Calculated properties

surface reaction N2H4(ads) → 2 NH2(ads) on Mo(110) with CH2CHCH2 preadsorbed at a coverage of 2.7 nm⁻², 1.12 nm² surface supercell by r2SCAN+rVV10//rev-vdW-DF2 (remark: the same calculation in rev-vdW-DF2 missed its lab check on clean surfaces' barriers) => activation barrier from the adsorbed reactant 0.22 eV, reverse activation barrier from the separately adsorbed products 3.41 eV, energy of the transition state less that on the clean surface, both relative to the gas 0.53 eV
O–P bond cleavage in adsorbed PO on Ru(0001), leaving O* and P* by r2SCAN+rVV10//rev-vdW-DF2 (remark: the same calculation in rev-vdW-DF2 missed its lab check) => activation barrier from the adsorbed reactant 0.88 eV